DFT results

| crystal | space group | method | remark | second-harmonic coefficient (d33) [pm/V] |
|---|---|---|---|---|
| MgAl4S7 | Pmn21 | DFT-r2SCAN | signs depend on the cell's orientation | 0.22 |